DFT results

Q: What does GGA-PBEsol give for the (010) surface of Cs2PdSb2 in Cmcm (15.1 Å film)?
A: The ionization potential is 2.45 eV.

Task: estimate the HSE06 result for a (11-20) slab of KCuCl2 (around 10 Å in thickness, indices relative to the ordered structure's axes, outermost K exchanged for Rb).
Answer: ionization potential 6.31 eV

Q: What does HSE03 give for a sheet of TiSnPt2Se8?
A: The ionization potential is 5.74 eV.

Task: estimate the r²SCAN result for the (11-20) LaPtBi surface in P63mc (9.4 Å slab).
Answer: ionization potential 3.99 eV